Simulation summary

β-Si3N4(0001), surface coverage 6.0 OH nm⁻² and 6.0 NH nm⁻², reaction O-H* + HfCl4 → O-HfCl3* + HCl (first ligand exchange), 1.50 nm² cell by transition-state theory on HSE06-D3(BJ)//r²SCAN+rVV10 (remark: r2SCAN+rVV10 missed its lab check on barriers; a lower path may exist; the products lie above the transition state) => decadic logarithm of the rate per available site in 1/s, from the gas phase over the barrier, at 1 Torr and 200 °C -0.8, decadic logarithm of the rate per available site in 1/s, from the gas phase over the barrier, at 1 Torr and 300 °C -0.7, decadic logarithm of the rate per available site in 1/s, from the gas phase over the barrier, at 1 Torr and 400 °C -0.5, log10(k/s⁻¹) from the adsorbed state at 100 °C -3.6, log10(k/s⁻¹) from the adsorbed state at 200 °C -0.3, log10(k/s⁻¹) from the adsorbed state at 300 °C 1.9
Ta [Im-3m], O migration by the interstitial mechanism, path: the lowest for long-range travel by GGA-PBEsol (remark: this method missed its lab check) => migration volume ΔV_m = ∂E_m/∂P 2.8 Å^3, strain derivative of the migration barrier for biaxial strain in the (110) plane (tensile positive), minimum over orientations -45 meV/%, highest slope of migration energy vs. tensile biaxial strain in the (110) plane among hop orientations -15 meV/%, lower limit over orientations of the slope of hopping barrier versus tensile strain, uniaxial loading along [100] -23 meV/%, upper limit over orientations of the slope of hopping barrier versus tensile strain, uniaxial loading along [100] 17 meV/%
interstitial hydrogen in amorphous gallium zinc oxide (Ga:Zn = 1:2), 156-atom sample no. 1, Fermi level at the conduction band minimum, against ½H2 by HSE06 (relaxed in HSE06) (remark: a learned potential made the glass; the activation energy is too high, to judge by measurements) => formation energy of the most stable site plus percolation barrier for migration, charge +1 0.82 eV
gas-phase dissociative electron attachment e⁻ + BCl2(OPh) → BCl2⁻ + OPh by ωB97M-V//ωB97X-D3(BJ) (remark: not checked against measurements) => 0 K thermochemical threshold energy 3.57 eV
aqueous-phase Si–Ge bond scission by OH⁻ in the Si(OSiH3)(GeH3)2-GeH3 model cluster for SiGe under native oxide, 3 further explicit waters, etchant at 1 mol/L, associative path by ωB97M-V/SMD//B3LYP-D4 (remark: this method missed its lab check; in ωB97M-V/SMD it lies below a neighboring minimum, so is no barrier from that side) => ΔG_TS1 referenced to the separate reactants (Si–O bond making and H transfer, T = 25 °C) 33.3 kJ mol⁻¹
non-crystalline silicon oxycarbide containing 9 atom % C but no H (simulation cell Si42C10O64), reaction Si-O + HCl → Si-Cl + H-O of one molecule with one Si-O bond, at one 1.7 Å bond picked for a low transition state, with the attacked Si bonded to 3 O and 1 C, and the leaving O to 2 Si at an angle of 125° to the bond by rev-vdW-DF2 on r²SCAN+rVV10 geometries (remark: barely checked against measurements; the glass is a bond-switching model; probably about 0.2 eV too low, to judge by coupled cluster on molecules) => reaction barrier measured from the free molecule and the empty glass 0.37 eV, E_act with respect to the molecule's most favorable state next to the bond 0.85 eV
reaction H2* → 2 H* on Si-terminated ZrSi2(021) (axes c < a < b) by r²SCAN+rVV10//rev-vdW-DF2 (remark: not checked against measurements) => reaction energy relative to isolated adsorbed species, without coadsorbate interactions -1.15 eV
monoclinic HfO2, Y(Hf) defect, charge 0, spin 1/2, about C1 symmetry, nucleus: O with 3 Hf at 2.04 to 2.16 Å, 2.74 Å from the atom with the most spin by DD-PBE0 on HSE06 geometries (remark: a lower, rearranged state exists) => ¹⁷O Fermi contact term -10.5 MHz, ¹⁷O anisotropic hfi parameter (A∥ − a)/2 -11.6 MHz, ¹⁷O C_Q -1.42 MHz, spin density integrated over the atom's Voronoi cell 0.067 electrons
gaseous Ru(allyl)Br(CO)3, name: (allyl)bromotricarbonylruthenium by ωB97X-D3(BJ) => narrowest C–Ru–C angle 94 deg, max. bond angle C-Ru-C 99 deg, smallest C-Ru-allyl angle 94 degrees, largest C-Ru-allyl angle 130 degrees
Mo(110) with adsorbed CO by detailed balance with unit sticking on RPBE//rev-vdW-DF2 (remark: the same calculation in rev-vdW-DF2 missed its lab check on binding energies) => log10 of the desorption rate constant in s⁻¹ at 200 °C 0.9, log10 of the desorption rate constant in s⁻¹ at 300 °C 3.5, log10 of the desorption rate constant in s⁻¹ at 400 °C 5.3
the reaction Cu(acac)2* → Cu(acac)* + acac* on Al-terminated θ-CuAl2(001) precovered with 1.6 CH3CH(CH2)CH3 per nm², 1.83 nm² cell, acac: acetylacetonate by r²SCAN+rVV10//rev-vdW-DF2 (remark: the same calculation in rev-vdW-DF2 missed its lab check on clean surfaces' barriers; the surface itself rearranges; counts from the reactant's rearranged layer; no saddle, as the path falls straight to the products) => energy of the highest point on the proposed path relative to the gas-phase reactant -4.48 eV
zinc blende AlN with Zn on 4.17% of the cation sites and Hf on 4.17% of the cation sites, stress-free, one quasi-random Al44Zn2Hf2N48 cell by r²SCAN (remark: not checked against measurements) => E − E_wz 60.0 meV per formula unit
boron- and lanthanum-codoped wurtzite AlN, with 12.5% and 12.5% of cation sites occupied, respectively, stress-free, one quasi-random Al36B6La6N48 cell, single domain by HSE (remark: not checked against measurements) => e33 1.64 C m⁻², e31 -0.23 C m⁻², e15 -0.67 C m⁻², substrate-clamped piezoelectric coefficient (e31,f) -0.86 C m⁻²
non-crystalline Ga-Zn oxide of metal composition Ga:Zn = 5:1, O atom (neighbours Ga at 1.80 Å (which has 4 O), Ga at 1.82 Å (5 O), Ga at 2.26 Å (5 O); 2.73 Å from the defect) at interstitial H (charge -1; as H on metal; nearest metals Ga at 1.7 Å, Ga at 2.0 Å, Ga at 2.2 Å, Ga at 2.7 Å and Ga at 2.9 Å) by r²SCAN ΔSCF (remark: not checked against measurements; a learned potential made the glass; usually not the lowest form at this charge; without the cell's charged background, about 0.2 eV higher per unit of positive charge) => O 1s core-level binding energy shift relative to the O average in the defect-free film -0.53 eV
gas-phase dissociative ionization e⁻ + SiH2(iBu) → SiH2 + iBu⁺ (rearranged) + 2 e⁻ by ωB97M-V//ωB97X-D3(BJ) (remark: not checked against measurements) => 0 K thermochemical threshold energy 8.88 eV
bare RuAl (110) substrate, surface Ru atom (bonded to 6 Al and 4 Ru, and to Hf of the adsorbate; 0.1 Å below the adsorbate-free surface's top heavy atom) beside reacted HfCl4 (split into Cl3Hf (on Al and Ru) and Cl (on Al and Ru)), coverage 1.00 per nm² by r²SCAN ΔSCF on r²SCAN+rVV10 geometries (remark: its lab check passed, but had no case like this; other products may be lower) => Ru 3d5/2 core-level shift with respect to the substrate line 0.16 eV, ΔBE_initial(Ru 3d5/2) vs. substrate peak 0.06 eV, Ru 3d5/2 final-state shift vs. the substrate line 0.10 eV